Computed values

1. rhombohedral Ca1 Li4 Sb2 (space group R$\bar{3}$m, #166): PET-OMat-S+D3(BJ) (machine-learned potential) (remark: without LO-TO splitting) highest phonon wavenumber at q = 0 (without LO–TO splitting) 424 cm-1
2. monoclinic Au5 Ta1 (space group C2/m, #12), P = 6 GPa: PBEsol (remark: without LO-TO splitting) highest phonon wavenumber at q = 0 (without LO–TO splitting) 173 cm-1
3. CaAg4P2 (space group Cmmm), at 10 GPa: HISS (remark: without LO-TO splitting) highest phonon wavenumber at q = 0 (without LO–TO splitting) 512 cm-1
4. tetragonal Al4 N5 Sc1 (space group I$\bar{4}$m2, #119): r2SCAN (remark: without LO-TO splitting) highest phonon wavenumber at q = 0 (without LO–TO splitting) 839 cm-1
5. hexagonal Ni1 Ru5 (space group P$\bar{6}$m2, #187), +3.6% strain along the [1$\bar{1}$00] axis, no transverse cell relaxation: PET-OMat-S (machine-learned potential) (remark: without LO-TO splitting) highest phonon wavenumber at q = 0 (without LO–TO splitting) 247 cm-1
6. monoclinic Al1 Au2 In1 S2 Se2 (space group C2, #5), -3% biaxial strain parallel to (010), zero out-of-plane strain: r2SCAN (remark: without LO-TO splitting) highest phonon wavenumber at q = 0 (without LO–TO splitting) 481 cm-1
7. rhombohedral C1 O1 Zr2 (space group R$\bar{3}$m, #166): HSE06 (remark: without LO-TO splitting) highest phonon wavenumber at q = 0 (without LO–TO splitting) 655 cm-1
8. tetragonal Co1 In5 La1 (space group P4/mmm, #123): PBEsol (remark: without LO-TO splitting) highest phonon wavenumber at q = 0 (without LO–TO splitting) 187 cm-1